With r2SCAN, we obtain for triclinic NaMnW2O8 (P-1) a shear modulus of 49 GPa and a Young modulus of 125 GPa.